With r²SCAN-D4//ωB97X-D3(BJ), we obtain for the gas-phase dissociative ionization e⁻ + WCp(CO) → W(CO) + Cp⁺ + 2 e⁻ (remark: not checked against measurements; a ground state's spin is unsure) a thermochemical threshold energy at 0 K of 12.61 eV.
With ωB97M-V//ωB97X-D3(BJ), we obtain for dissociative electron capture by AlF(OH) in the gas phase giving AlF + OH⁻ (remark: not checked against measurements) a thermochemical threshold energy at 0 K of 1.38 eV.
Calculations on the gas-phase dissociative electron attachment e⁻ + PMe2Ph → PMe2⁻ + Ph with B2GP-PLYP-D3(BJ)//ωB97X-D3(BJ) (remark: not checked against measurements) yield a thermochemical threshold energy at 0 K of 3.08 eV.
With CCSD(T)//ωB97X-D3(BJ), we obtain for the dissociative attachment process e + MoClBr → Br⁻ + MoCl in the gas phase (remark: not checked against measurements) a thermochemical threshold energy at 0 K of 0.05 eV.
With ωB97M-V//ωB97X-D3(BJ), we obtain for the gas-phase dissociative electron attachment e⁻ + SnCl2(OEt) → SnCl2 + OEt⁻ (remark: not checked against measurements) a thermochemical threshold energy at 0 K of -0.27 eV.
With r²SCAN-D4//ωB97X-D3(BJ), we obtain for the dissociative attachment process e + SnClBr₂ → Br⁻ + SnClBr in the gas phase (remark: not checked against measurements) a thermochemical threshold energy at 0 K of -1.74 eV.
With CCSD(T)//ωB97X-D3(BJ), we obtain for the gas-phase dissociative electron attachment e⁻ + SiHMeCl2 → SiHMeCl⁻ + Cl (remark: not checked against measurements) a thermochemical threshold energy at 0 K of 3.18 eV.
With B2GP-PLYP-D3(BJ)//ωB97X-D3(BJ), we obtain for dissociative ionization of gaseous RuCl₃Br into RuCl₃ + Br⁺ + 2 e⁻ by electron impact (remark: not checked against measurements; a ground state's spin is unsure) a thermochemical threshold energy at 0 K of 13.90 eV.
Calculations on the gas-phase dissociative electron attachment e⁻ + MgCpH → MgCp⁻ + H with CCSD(T)//ωB97X-D3(BJ) (remark: not checked against measurements) yield a thermochemical threshold energy at 0 K of 2.07 eV.
Calculations on the gas-phase dissociative ionization e⁻ + Hf(OMe) → Hf⁺ + OCH3 + 2 e⁻ with ωB97M-V//ωB97X-D3(BJ) (remark: not checked against measurements; spin-contaminated; an atom's spin-orbit lowering may be too small) yield a thermochemical threshold energy at 0 K of 11.60 eV.
With PBE0-D3(BJ)//ωB97X-D3(BJ), we obtain for the dissociative attachment process e + CHFI → H⁻ + CFI in the gas phase (remark: not checked against measurements) a thermochemical threshold energy at 0 K of 2.89 eV.
Calculations on the gas-phase dissociative ionization e⁻ + P(OEt)3 → P(OEt)2 + OEt⁺ (rearranged) + 2 e⁻ with B2GP-PLYP-D3(BJ)//ωB97X-D3(BJ) (remark: not checked against measurements) yield a thermochemical threshold energy at 0 K of 10.19 eV.